Within HSE06 ΔSCF on r2SCAN geometries, the Hᵢ–P_S complex in 2H-MoS₂ (2H polytype, at the measured lattice, charge 0, atom: Mo with 1 P at 2.37 Å and 5 S at 2.40 to 2.42 Å, 2.4 Å from the defect) (remark: such values missed their lab check, which had only other elements) is found to have a ΔEB(Mo 3d) relative to the perfect crystal of -0.23 eV.